Relaxed structures from a DFT study of these cases:
- an O vacancy with added H near the interface of amorphous Al2O3 on bixbyite In2O3(001)
- an O vacancy near the interface of amorphous Al2O3 on bixbyite In2O3(001)

They can include metastable forms and reference structures, such as a clean host or a free molecule. Learned potentials proposed many of the starting structures, and made any amorphous part.

A periodic cell (Al44HIn48O137, charge +3), relaxed in r2SCAN:
230
Lattice="10.1571 0 0 0 10.1571 0 0 0 26.5713" pbc="T T T"
O 8.806 6.319 0.045
O 6.455 4.062 0.109
O 1.76 4.252 0.053
O 3.804 9.566 0.319
In 2.681 7.888 1.026
In 7.808 2.67 1.122
In 0.033 4.89 1.132
In 0.151 9.854 1.054
In 5.254 0.588 1.238
In 2.657 2.734 1.202
In 7.581 7.763 1.179
In 5.362 5.443 1.335
O 9.286 1.243 2.076
O 1.222 6.423 2.068
O 6.267 9.105 2.14
O 4.127 4.043 2.18
O 4 6.819 2.352
O 1.671 9.219 2.409
O 3.618 1.344 2.531
O 8.686 4.101 2.497
O 9.057 8.664 2.473
O 6.463 1.745 2.619
O 1.321 3.646 2.619
O 6.796 6.347 2.563
In 7.792 0.121 3.333
In 2.637 5.244 3.316
In 0.462 7.748 3.637
In 9.954 2.664 3.686
In 5.509 7.768 3.703
In 4.88 2.686 3.755
In 2.646 0.162 4.011
In 7.778 5.212 4.092
O 1.333 1.714 4.828
O 6.418 3.668 4.829
O 9.1 6.798 4.802
O 3.981 8.728 4.767
O 8.728 1.259 4.86
O 3.637 4.138 4.893
O 1.707 6.357 4.86
O 6.779 9.186 4.867
O 1.234 9.101 5.199
O 4.086 1.333 5.27
O 9.2 4.017 5.268
O 6.307 6.432 5.257
In 0.142 0.483 6.216
In 2.676 2.698 6.226
In 7.764 2.678 6.229
In 5.209 4.888 6.244
In 0.152 5.572 6.225
In 2.658 7.771 6.216
In 7.752 7.767 6.215
In 5.215 9.962 6.216
O 6.33 1.345 7.185
O 1.266 4.039 7.217
O 4.087 6.427 7.207
O 9.187 9.1 7.185
O 1.718 1.261 7.581
O 9.111 1.707 7.637
O 6.79 4.108 7.564
O 8.731 6.346 7.56
O 6.41 8.733 7.635
O 3.64 9.188 7.554
O 4.018 3.646 7.674
O 1.339 6.802 7.651
In 7.76 0.139 8.392
In 2.683 5.228 8.434
In 0.507 2.674 8.749
In 4.87 7.771 8.745
In 5.57 2.686 8.763
In 9.952 7.765 8.755
In 2.684 0.15 9.102
In 7.775 5.219 9.083
O 9.135 3.647 9.846
O 6.8 1.25 9.931
O 6.42 6.797 9.858
O 1.337 8.73 9.901
O 4.03 1.72 9.954
O 1.741 4.099 10.005
O 3.649 6.345 9.991
O 8.726 9.19 9.957
O 6.37 4.03 10.322
O 9.201 6.413 10.342
O 4.097 9.13 10.324
O 1.264 1.341 10.37
In 7.818 2.659 11.229
In 5.23 0.5 11.295
In 2.688 2.653 11.347
In 0.173 4.866 11.272
In 5.261 5.578 11.271
In 2.697 7.8 11.289
In 7.739 7.754 11.268
In 0.136 9.949 11.291
O 6.294 9.094 12.235
O 4.158 4.017 12.255
O 1.271 6.4 12.346
O 9.205 1.304 12.364
O 6.471 1.77 12.621
O 8.805 4.053 12.581
O 6.798 6.321 12.655
O 4.033 6.876 12.722
O 9.106 8.688 12.681
O 1.701 9.166 12.694
O 1.437 3.639 12.815
O 3.642 1.305 12.883
In 7.695 0.075 13.418
In 2.773 5.267 13.394
In 4.979 2.734 13.791
In 0.439 7.728 13.791
In 10.031 2.657 13.856
In 5.537 7.751 13.907
In 7.909 5.214 14.077
In 2.613 0.045 14.286
O 4.162 4.686 14.92
O 7.071 8.843 14.854
O 6.671 3.602 14.999
O 9.144 6.703 15.036
O 1.077 1.357 15.09
O 4.168 8.996 15.075
O 8.671 1.126 15.157
O 5.776 1.223 15.167
O 9.398 4.106 15.26
O 1.754 6.205 15.273
O 6.43 6.351 15.458
O 1.161 8.882 15.488
Al 7.233 2.019 15.693
Al 7.858 7.747 15.932
Al 10.049 0.107 16.002
Al 0.26 5.327 15.989
Al 4.811 0.116 16.133
Al 5.913 4.772 16.16
O 1.661 3.878 16.337
Al 3.119 4.884 16.34
O 3.373 1.154 16.386
Al 1.893 2.078 16.697
Al 1.718 7.511 16.707
O 9.107 8.942 16.783
O 4.58 4.062 17.227
O 0.237 6.6 17.349
O 7.236 2.05 17.437
O 7.332 4.763 17.369
O 0.547 0.995 17.506
O 2.985 6.263 17.51
O 5.82 9.801 17.503
O 7.438 7.477 17.708
H 9.811 2.489 17.919
O 1.997 8.681 18.05
Al 9.271 7.762 18.235
O 9.646 3.336 18.401
O 2.332 2.728 18.5
Al 7.799 3.382 18.469
Al 6.608 0.852 18.623
Al 4.076 3.119 18.634
Al 7.261 5.946 18.697
Al 6.046 8.447 18.794
Al 1.027 10.022 18.776
Al 2.859 5.811 19.21
O 5.141 1.856 19.367
Al 0.993 3.493 19.428
O 5.889 6.742 19.52
O 9.834 9.044 19.472
O 8.717 6.563 19.626
Al 2.975 8.717 19.57
O 4.625 9.177 19.624
O 7.207 9.585 19.563
O 6.876 4.304 19.714
O 7.797 1.925 19.805
O 3.961 4.49 19.782
O 2.325 0.179 19.925
O 1.375 5.122 19.862
O 2.605 7.183 20.325
Al 4.135 0.67 20.696
Al 8.515 9.334 20.683
Al 6.435 2.588 20.919
O 0.42 2.694 20.92
Al 5.837 5.451 20.869
Al 8.976 2.038 21.207
Al 8.604 6.48 21.415
O 3.237 2.263 21.517
Al 3.796 4.067 21.596
Al 1.635 6.049 21.623
O 5.697 1.091 21.679
O 4.382 5.984 21.749
O 9.162 0.385 21.802
O 5.507 3.812 21.805
O 7.976 8.128 21.855
O 3.71 9.373 21.91
O 7.234 5.613 21.957
O 7.833 2.929 22.1
O 10.077 5.844 22.158
Al 1.613 2.669 22.337
O 2.228 4.449 22.27
Al 3.943 7.598 22.329
O 1.381 0.933 22.883
O 2.308 7.213 22.895
Al 2.898 0.097 23.159
Al 7.017 4.148 23.199
Al 10.071 0.05 23.36
Al 6.958 8.187 23.408
Al 5.743 1.123 23.455
O 5.229 7.691 23.599
Al 10.085 4.9 23.738
O 0.704 3.259 23.878
O 0.057 8.563 23.939
O 6.893 9.936 23.958
O 4.093 0.993 24.073
O 6.199 2.671 24.154
O 8.471 4.617 24.264
O 6.136 5.253 24.304
O 7.956 7.274 24.497
Al 1.712 7.816 24.553
O 2.5 9.396 24.592
O 9.354 1.022 24.684
O 0.893 6.008 24.735
Al 4.897 6.375 24.913
O 4.002 4.617 25.15
Al 7.861 0.303 25.381
Al 0.275 2.331 25.393
Al 2.402 5.268 25.426
Al 7.494 5.7 25.398
Al 9.436 7.747 25.443
Al 5.249 3.342 25.505
O 3.176 6.908 25.556
Al 3.206 0.557 25.688
O 1.564 1.334 26.26
O 6.023 6.725 26.339
O 0.877 8.173 26.323
O 8.574 9.123 26.314
O 4.216 2.076 26.388
O 6.897 1.142 26.515
O 9.461 3.215 26.521

A periodic cell (Al44HIn48O137, charge +3), relaxed in r2SCAN:
230
Lattice="10.1571 0 0 0 10.1571 0 0 0 26.5713" pbc="T T T"
O 6.5 4.089 0.089
O 8.79 6.28 0.064
O 3.817 9.535 0.212
In 2.682 7.905 1.019
In 7.782 2.646 1.137
In 0.106 9.808 1.092
In 5.262 0.557 1.194
In 2.696 2.71 1.175
In -0.001 4.868 1.157
In 7.554 7.741 1.175
In 5.342 5.441 1.312
O 1.226 6.389 2.02
O 9.281 1.224 2.076
O 4.113 4.032 2.149
O 6.247 9.089 2.132
O 3.983 6.814 2.33
O 1.668 9.202 2.412
O 3.629 1.307 2.499
O 8.668 4.076 2.529
O 9.034 8.633 2.489
O 6.447 1.725 2.601
O 1.322 3.632 2.555
O 6.772 6.327 2.557
In 7.776 0.109 3.345
In 2.63 5.23 3.31
In 0.457 7.729 3.644
In 4.874 2.669 3.747
In 9.952 2.66 3.687
In 5.496 7.756 3.707
In 2.64 0.155 4.011
In 7.762 5.203 4.104
O 1.331 1.715 4.81
O 6.403 3.655 4.826
O 1.695 6.35 4.838
O 9.088 6.789 4.8
O 3.966 8.718 4.758
O 8.719 1.257 4.855
O 3.629 4.125 4.87
O 6.761 9.176 4.862
O 1.221 9.099 5.192
O 4.075 1.326 5.255
O 9.194 4.01 5.272
O 6.296 6.424 5.254
In 0.132 0.481 6.22
In 2.669 2.696 6.23
In 7.753 2.677 6.238
In 5.197 4.883 6.249
In 0.136 5.568 6.234
In 2.644 7.77 6.219
In 7.739 7.765 6.223
In 5.202 9.961 6.222
O 6.315 1.349 7.185
O 1.261 4.038 7.21
O 4.074 6.428 7.198
O 9.169 9.102 7.175
O 3.625 9.194 7.543
O 1.706 1.264 7.568
O 9.102 1.709 7.635
O 6.784 4.114 7.563
O 8.715 6.344 7.558
O 1.322 6.801 7.638
O 6.394 8.737 7.627
O 4.012 3.649 7.663
In 7.741 0.147 8.4
In 2.674 5.232 8.437
In 0.491 2.683 8.755
In 5.568 2.7 8.78
In 4.855 7.78 8.752
In 9.932 7.767 8.758
In 2.674 0.162 9.101
In 7.762 5.228 9.099
O 6.798 1.272 9.94
O 4.019 1.735 9.941
O 9.122 3.654 9.861
O 6.407 6.813 9.854
O 1.318 8.744 9.873
O 8.701 9.191 9.942
O 1.718 4.114 9.996
O 3.636 6.358 9.984
O 6.367 4.049 10.332
O 9.186 6.419 10.344
O 4.08 9.145 10.317
O 1.255 1.353 10.355
In 5.215 0.521 11.301
In 2.678 2.68 11.341
In 7.816 2.688 11.268
In 0.158 4.872 11.293
In 5.256 5.61 11.291
In 2.667 7.803 11.272
In 7.716 7.762 11.288
In 0.103 9.972 11.271
O 4.127 4.059 12.215
O 6.27 9.118 12.241
O 1.245 6.411 12.344
O 9.223 1.343 12.38
O 6.462 1.791 12.635
O 8.818 4.079 12.632
O 9.085 8.731 12.65
O 1.647 9.153 12.641
O 6.77 6.345 12.668
O 4.014 6.937 12.729
O 1.432 3.647 12.823
O 3.635 1.325 12.851
In 7.698 0.095 13.413
In 2.759 5.309 13.418
In 4.96 2.794 13.781
In 0.371 7.694 13.8
In 10.065 2.688 13.917
In 5.484 7.817 13.939
In 7.931 5.269 14.115
In 2.559 0.017 14.173
O 4.123 4.549 14.888
O 8.944 6.891 14.906
O 6.96 8.967 14.891
O 6.69 3.684 14.959
O 8.727 1.153 15.139
O 1.231 1.383 15.173
O 5.756 1.359 15.204
O 4.102 9.226 15.158
O 2.076 6.276 15.27
O 9.353 4.074 15.365
O 1.105 8.868 15.446
O 6.282 6.429 15.482
Al 7.283 2.108 15.646
Al 7.785 7.835 15.914
Al 10.078 0.096 16.029
Al 5.872 4.803 16.146
Al 4.807 0.298 16.224
Al 3.079 4.976 16.296
O 1.652 3.884 16.466
Al 0.048 4.744 16.736
Al 1.682 7.403 16.653
O 9.085 8.955 16.802
O 3.603 1.494 16.935
Al 1.883 2.079 16.859
O 4.566 4.152 17.232
O 7.331 4.807 17.319
O 0.17 6.504 17.302
O 7.285 2.096 17.388
O 0.585 0.931 17.521
O 5.881 9.834 17.478
O 2.958 6.245 17.596
O 7.414 7.487 17.698
O 1.932 8.608 18.004
Al 9.271 7.737 18.195
O 9.674 3.808 18.274
Al 4.029 2.899 18.402
Al 7.904 3.426 18.395
Al 6.715 0.865 18.56
O 2.23 2.744 18.618
Al 7.236 5.937 18.676
Al 6.08 8.434 18.723
Al 1.044 9.983 18.779
Al 2.987 5.717 19.26
O 5.203 1.802 19.364
Al 0.897 3.589 19.395
Al 2.988 8.628 19.447
O 5.865 6.714 19.5
O 9.853 9.009 19.482
O 4.642 9.109 19.547
O 7.213 9.578 19.538
O 8.69 6.585 19.615
O 7.885 1.958 19.713
O 6.897 4.28 19.677
O 3.99 4.306 19.771
O 2.391 0.099 19.88
O 1.426 5.168 19.913
O 2.736 7.161 20.353
Al 4.281 0.495 20.588
Al 8.507 9.23 20.623
Al 6.433 2.575 20.811
Al 5.818 5.386 20.826
O 0.388 2.722 20.883
Al 8.964 2.072 21.144
Al 8.596 6.434 21.394
O 5.771 1.037 21.642
Al 3.801 3.92 21.558
Al 1.661 6.002 21.599
O 3.234 2.082 21.74
O 4.393 5.917 21.741
O 8.947 0.394 21.75
O 5.516 3.74 21.793
O 7.218 5.575 21.937
O 7.984 8.085 21.851
O 3.769 9.37 21.895
O 7.817 2.898 22.068
O 2.256 4.386 22.248
O 10.082 5.821 22.15
Al 3.94 7.571 22.233
Al 1.529 2.692 22.343
H 8.359 0.306 22.532
Al 2.968 0.372 22.923
O 1.289 0.979 22.851
O 2.325 7.169 22.882
Al 6.991 4.119 23.154
Al 5.819 1.1 23.419
Al 6.987 8.141 23.4
O 5.24 7.677 23.562
Al 10.035 4.916 23.73
O 0.671 3.304 23.882
O 7.063 9.954 23.881
O 0.046 8.47 24.002
O 4.202 0.865 24.083
O 6.216 2.647 24.142
Al 0.561 10.127 24.088
O 8.431 4.59 24.25
O 6.082 5.183 24.305
O 2.286 9.559 24.431
O 7.939 7.206 24.509
Al 1.732 7.762 24.504
O 0.85 6.009 24.763
O 9.543 1.001 24.923
Al 4.885 6.38 24.882
O 3.996 4.645 25.29
Al 7.964 0.287 25.394
Al 2.362 5.241 25.425
Al 7.457 5.628 25.417
Al 0.408 2.534 25.526
Al 5.293 3.381 25.476
O 3.135 6.921 25.498
Al 9.438 7.65 25.463
Al 3.266 0.584 25.628
O 1.658 1.352 26.213
O 5.995 6.72 26.319
O 0.904 8.21 26.335
O 8.57 9.049 26.318
O 4.275 2.083 26.358
O 1.626 4.042 26.427
O 6.934 1.096 26.497
O 9.383 3.261 26.557

A periodic cell (Al44In48O137, charge +2), relaxed in HSE06:
229
Lattice="10.1571 0 0 0 10.1571 0 0 0 26.5713" pbc="T T T"
O 8.793 6.298 0.038
O 6.439 4.028 0.127
O 1.769 4.276 0.079
O 3.786 9.566 0.313
In 2.668 7.885 1.012
In 7.807 2.647 1.109
In 0.027 4.867 1.13
In 0.121 9.813 1.068
In 5.245 0.579 1.221
In 2.663 2.729 1.182
In 7.569 7.741 1.17
In 5.344 5.432 1.313
O 9.277 1.216 2.08
O 1.194 6.405 2.085
O 6.258 9.088 2.129
O 4.116 4.043 2.186
O 3.982 6.811 2.331
O 1.655 9.203 2.408
O 3.611 1.339 2.527
O 8.681 4.081 2.493
O 9.035 8.644 2.481
O 6.448 1.727 2.612
O 1.318 3.621 2.617
O 6.773 6.331 2.551
In 7.775 0.115 3.331
In 2.617 5.23 3.31
In 0.452 7.735 3.643
In 4.87 2.682 3.749
In 9.947 2.653 3.684
In 5.495 7.764 3.692
In 2.635 0.16 4.006
In 7.767 5.205 4.083
O 1.324 1.706 4.832
O 6.406 3.666 4.827
O 9.086 6.789 4.804
O 3.973 8.726 4.761
O 8.718 1.26 4.855
O 3.63 4.131 4.89
O 1.699 6.352 4.86
O 6.762 9.18 4.86
O 6.298 6.429 5.245
O 1.227 9.101 5.194
O 4.076 1.331 5.264
O 9.187 4.018 5.261
In 0.133 0.484 6.219
In 2.67 2.699 6.23
In 7.754 2.682 6.23
In 5.199 4.89 6.243
In 0.139 5.572 6.228
In 2.649 7.771 6.215
In 7.738 7.768 6.215
In 5.206 9.966 6.215
O 6.323 1.351 7.187
O 1.26 4.043 7.215
O 4.078 6.432 7.206
O 9.167 9.108 7.177
O 3.631 9.194 7.547
O 1.706 1.272 7.58
O 9.105 1.714 7.631
O 6.785 4.117 7.563
O 8.72 6.353 7.561
O 1.323 6.804 7.642
O 6.396 8.744 7.625
O 4.015 3.658 7.67
In 7.745 0.153 8.397
In 2.676 5.238 8.435
In 0.492 2.688 8.755
In 5.573 2.707 8.777
In 4.858 7.786 8.75
In 9.936 7.773 8.756
In 2.677 0.164 9.103
In 7.766 5.234 9.095
O 6.803 1.283 9.938
O 4.027 1.734 9.943
O 9.126 3.657 9.867
O 6.409 6.82 9.858
O 1.321 8.75 9.882
O 8.71 9.197 9.938
O 1.715 4.121 9.993
O 3.639 6.371 9.985
O 6.377 4.059 10.324
O 9.186 6.422 10.341
O 4.084 9.153 10.318
O 1.262 1.357 10.356
In 5.223 0.53 11.301
In 2.686 2.688 11.335
In 7.815 2.698 11.273
In 0.159 4.876 11.293
In 5.261 5.614 11.289
In 2.677 7.812 11.278
In 7.722 7.771 11.287
In 0.109 9.98 11.275
O 4.132 4.065 12.196
O 6.286 9.134 12.24
O 9.22 1.35 12.385
O 1.248 6.416 12.35
O 6.458 1.8 12.634
O 8.818 4.089 12.636
O 9.093 8.743 12.644
O 1.658 9.161 12.645
O 6.775 6.351 12.662
O 4.023 6.94 12.734
O 1.421 3.648 12.802
O 3.639 1.334 12.851
In 7.701 0.105 13.424
In 2.756 5.306 13.409
In 4.957 2.792 13.794
In 0.374 7.706 13.8
In 10.072 2.695 13.923
In 5.5 7.813 13.941
In 7.931 5.273 14.12
In 2.571 0.021 14.18
O 4.053 4.478 14.851
O 8.943 6.896 14.889
O 6.976 8.951 14.883
O 6.699 3.692 14.981
O 8.733 1.155 15.145
O 4.13 9.256 15.144
O 1.236 1.377 15.168
O 5.784 1.367 15.217
O 2.091 6.276 15.272
O 9.361 4.074 15.368
O 1.118 8.861 15.438
O 6.284 6.411 15.477
Al 7.301 2.117 15.679
Al 7.812 7.847 15.927
Al 10.101 0.092 16.032
Al 4.829 0.31 16.237
Al 5.934 4.806 16.195
Al 3.079 4.962 16.284
O 1.649 3.874 16.464
Al 1.682 7.382 16.669
Al 0.051 4.728 16.757
O 9.107 8.946 16.796
O 3.616 1.501 16.923
Al 1.901 2.078 16.874
O 4.585 4.163 17.202
O 7.371 4.819 17.345
O 0.163 6.495 17.301
O 7.311 2.11 17.422
O 0.609 0.917 17.519
O 5.902 9.852 17.498
O 2.946 6.224 17.593
O 7.423 7.502 17.71
O 1.941 8.595 18.013
Al 9.268 7.735 18.216
O 9.699 3.8 18.3
Al 4.051 2.937 18.415
Al 7.929 3.431 18.445
Al 6.701 0.889 18.602
O 2.251 2.758 18.613
Al 7.253 5.954 18.703
Al 6.087 8.472 18.779
Al 1.026 9.955 18.782
Al 2.997 5.742 19.269
O 5.226 1.849 19.363
Al 0.921 3.577 19.431
O 5.889 6.745 19.527
Al 3.006 8.661 19.462
O 9.835 8.993 19.477
O 8.709 6.574 19.625
O 4.64 9.178 19.563
O 7.232 9.608 19.578
O 4.023 4.343 19.729
O 6.927 4.313 19.686
O 7.895 1.953 19.762
O 2.348 0.095 19.893
O 1.458 5.162 19.941
O 2.77 7.181 20.35
Al 4.171 0.601 20.665
Al 8.531 9.293 20.683
Al 5.841 5.381 20.835
Al 6.44 2.551 20.852
O 0.398 2.712 20.911
Al 8.986 2.01 21.208
Al 8.603 6.44 21.408
O 3.249 2.153 21.536
Al 3.811 3.947 21.517
Al 1.661 5.96 21.635
O 5.73 1.048 21.656
O 4.375 5.881 21.71
O 9.177 0.353 21.797
O 5.529 3.748 21.788
O 7.986 8.094 21.857
O 3.753 9.345 21.902
O 7.227 5.58 21.952
O 7.825 2.88 22.087
O 10.081 5.791 22.153
Al 3.916 7.533 22.199
Al 1.617 2.626 22.313
O 2.272 4.359 22.276
O 1.377 0.904 22.876
O 2.312 7.156 22.876
Al 2.923 0.089 23.119
Al 7.005 4.102 23.169
Al 10.08 0.016 23.356
Al 5.748 1.098 23.425
Al 6.937 8.147 23.382
O 5.216 7.616 23.524
Al 10.073 4.864 23.732
O 0.688 3.228 23.872
O 0.06 8.529 23.936
O 6.877 9.894 23.956
O 4.107 0.965 24.071
O 6.203 2.631 24.155
O 8.458 4.591 24.256
O 6.124 5.187 24.31
O 7.943 7.254 24.489
Al 1.723 7.799 24.52
O 2.492 9.388 24.557
O 9.351 0.977 24.685
O 0.879 5.984 24.727
Al 4.883 6.344 24.867
O 3.991 4.612 25.164
Al 7.851 0.262 25.369
Al 0.267 2.298 25.378
Al 2.392 5.264 25.42
Al 7.485 5.684 25.373
Al 9.438 7.715 25.431
Al 5.256 3.344 25.482
O 3.164 6.901 25.537
Al 3.2 0.545 25.661
O 1.575 1.34 26.241
O 6.007 6.694 26.313
O 0.874 8.162 26.325
O 8.569 9.086 26.312
O 4.221 2.07 26.381
O 6.914 1.099 26.527
O 9.472 3.184 26.525

A periodic cell (Al44In48O138), relaxed in r2SCAN:
230
Lattice="10.1571 0 0 0 10.1571 0 0 0 26.5713" pbc="T T T"
O 9.553 3.217 0.04
O 8.812 6.289 0.031
O 6.436 3.985 0.136
O 1.937 4.489 0.273
O 3.841 9.493 0.342
In 2.679 7.779 0.961
In 0.19 9.819 1.046
In 7.836 2.661 1.132
In 0.066 4.925 1.141
In 7.589 7.738 1.129
In 5.27 0.564 1.245
In 2.689 2.765 1.228
In 5.362 5.412 1.305
O 9.306 1.215 2.095
O 1.197 6.429 2.144
O 6.288 9.077 2.131
O 4.175 4.023 2.24
O 3.999 6.785 2.345
O 1.699 9.174 2.408
O 3.639 1.327 2.547
O 8.702 4.097 2.512
O 6.798 6.33 2.546
O 9.059 8.639 2.466
O 6.481 1.717 2.64
O 1.346 3.621 2.681
In 7.812 0.094 3.323
In 2.644 5.233 3.325
In 9.957 2.648 3.692
In 5.512 7.749 3.679
In 0.464 7.751 3.651
In 4.896 2.66 3.773
In 2.647 0.139 3.997
In 7.778 5.206 4.085
O 1.334 1.686 4.84
O 6.424 3.658 4.837
O 9.097 6.793 4.812
O 3.988 8.707 4.764
O 8.727 1.244 4.87
O 3.639 4.12 4.916
O 1.714 6.34 4.887
O 6.779 9.17 4.861
O 1.236 9.091 5.212
O 4.081 1.314 5.283
O 9.196 4.009 5.277
O 6.303 6.42 5.251
In 0.14 0.473 6.23
In 2.671 2.684 6.237
In 7.762 2.67 6.237
In 0.147 5.566 6.234
In 2.658 7.757 6.224
In 7.743 7.758 6.222
In 5.214 9.944 6.217
In 5.205 4.877 6.253
O 6.325 1.337 7.184
O 1.256 4.027 7.215
O 4.083 6.418 7.206
O 9.176 9.093 7.189
O 1.707 1.253 7.591
O 9.105 1.7 7.644
O 6.787 4.102 7.564
O 8.72 6.338 7.561
O 6.397 8.727 7.632
O 3.628 9.182 7.553
O 4.013 3.639 7.683
O 1.326 6.798 7.66
In 7.746 0.137 8.411
In 2.67 5.22 8.447
In 0.49 2.672 8.77
In 5.562 2.678 8.783
In 4.85 7.769 8.762
In 9.938 7.759 8.778
In 2.664 0.135 9.119
In 7.759 5.222 9.099
O 6.407 6.807 9.844
O 6.785 1.252 9.937
O 4.007 1.7 9.929
O 9.107 3.635 9.862
O 1.318 8.729 9.913
O 1.705 4.095 9.991
O 3.622 6.358 9.976
O 8.713 9.188 9.956
O 6.361 4.039 10.308
O 9.181 6.408 10.338
O 4.08 9.122 10.33
O 1.235 1.328 10.369
In 5.197 0.498 11.327
In 2.672 2.642 11.345
In 7.789 2.679 11.279
In 0.128 4.849 11.306
In 5.246 5.585 11.284
In 2.67 7.795 11.322
In 7.718 7.766 11.296
In 0.111 9.958 11.339
O 4.129 4.008 12.157
O 1.216 6.399 12.343
O 6.273 9.102 12.265
O 9.168 1.325 12.402
O 6.423 1.784 12.606
O 8.754 4.087 12.631
O 6.797 6.335 12.614
O 4.023 6.851 12.693
O 9.082 8.723 12.677
O 1.671 9.149 12.71
O 3.62 1.265 12.842
O 1.362 3.61 12.755
In 2.728 5.239 13.364
In 7.649 0.085 13.485
In 4.926 2.718 13.82
In 0.373 7.684 13.833
In 10.011 2.672 13.913
In 5.51 7.718 13.952
In 7.865 5.285 14.155
In 2.599 0.024 14.311
O 3.825 4.215 14.808
O 6.988 8.894 14.944
O 6.67 3.596 15.006
O 8.912 6.924 14.953
O 5.862 1.215 15.11
O 1.087 1.355 15.103
O 4.186 9.018 15.058
O 8.697 1.083 15.226
O 2.112 6.253 15.21
O 9.334 4.101 15.301
O 6.082 6.166 15.282
O 1.129 8.839 15.491
Al 7.28 2.054 15.706
Al 4.885 0.138 16.085
Al 10.131 0.1 16.122
Al 7.934 7.97 16.064
Al 3.049 4.898 16.241
O 3.416 1.145 16.282
Al 6.012 4.732 16.258
O 1.596 3.85 16.454
Al 1.691 7.325 16.612
Al 1.943 2.03 16.727
Al 10.149 4.733 16.713
O 9.161 8.958 16.971
O 4.61 4.095 17.182
O 0.198 6.451 17.241
O 7.462 4.926 17.297
O 7.234 2.229 17.43
O 0.681 0.964 17.54
O 2.956 6.189 17.542
O 7.031 7.567 17.538
O 5.843 9.995 17.516
O 1.571 8.387 18.109
O 9.686 3.827 18.223
Al 9.883 7.95 18.37
O 2.434 2.7 18.468
Al 7.922 3.527 18.486
Al 6.666 1.003 18.619
Al 4.132 3.176 18.626
Al 7.332 6.169 18.626
Al 6.021 8.539 18.744
Al 0.959 3.447 19.24
Al 2.835 5.769 19.23
Al 0.789 0.567 19.276
O 5.131 1.88 19.402
Al 2.743 8.693 19.407
O 4.45 9.107 19.448
O 8.831 6.867 19.514
O 7.008 4.574 19.619
O 7.119 9.714 19.61
O 6.044 6.916 19.66
O 9.859 9.337 19.66
O 7.762 2.084 19.784
O 4.022 4.539 19.765
O 2.377 0.187 19.926
O 1.439 4.968 19.95
O 0.287 2.056 20.094
O 2.522 7.173 20.296
Al 4.163 0.511 20.586
Al 8.443 9.519 20.742
Al 5.943 5.516 20.824
Al 6.406 2.493 20.959
Al 8.617 6.633 21.321
Al 9.165 2.251 21.37
Al 3.815 4.178 21.603
Al 1.653 6.147 21.637
O 5.631 1.032 21.687
O 3.177 2.451 21.651
O 5.549 3.86 21.724
O 4.456 6.05 21.706
O 9.127 0.511 21.925
O 7.938 8.232 21.856
O 3.763 9.396 21.918
O 7.336 5.657 21.951
O 7.713 2.835 22.125
O 10.095 6.077 22.077
O 0.064 3.364 22.282
Al 4.001 7.635 22.32
O 2.331 4.676 22.47
Al 1.73 2.848 22.66
O 2.349 7.327 22.859
O 1.423 1.023 22.99
Al 7.032 4.143 23.148
Al 2.922 0.111 23.17
Al 10.098 0.121 23.389
Al 6.974 8.195 23.411
Al 5.757 1.105 23.46
Al 10.093 4.806 23.473
O 5.254 7.69 23.624
O 0.082 8.625 23.956
O 6.926 9.943 23.992
O 4.129 0.953 24.128
O 6.187 2.651 24.163
O 8.524 4.565 24.22
O 6.167 5.239 24.282
O 1.322 3.417 24.44
O 7.985 7.27 24.481
Al 1.756 7.767 24.522
O 0.802 6.008 24.633
O 2.514 9.385 24.609
O 9.424 1.089 24.764
Al 4.864 6.306 24.892
O 4.013 4.539 25.131
Al 2.273 5 25.218
Al 7.556 5.691 25.314
Al 7.92 0.303 25.393
Al 9.503 7.687 25.384
Al 0.392 2.317 25.526
Al 5.242 3.29 25.508
O 3.137 6.798 25.459
Al 3.232 0.492 25.722
O 6.018 6.687 26.323
O 0.906 8.12 26.33
O 8.626 9.091 26.295
O 1.596 1.26 26.417
O 4.223 2.028 26.429
O 6.95 1.107 26.553
